formula, case, functional, remark, ground-state partial charge on N from Bader analysis [e], "QTAIM charge of N in the presence of the core hole, including the hole's charge [e]"
bare β-Si3N4(10-10), "surface N atom (bonded to 3 Si, and to Hf of the adsorbate; 0.3 Å below the adsorbate-free surface's top heavy atom) beside reacted HfCl4 (split into Cl2Hf (on N and Si) and 2 × Cl (on Si)), coverage 0.76 per nm²", r2SCAN on r2SCAN+rVV10 geometries, other products may be lower, -2.28, -1.73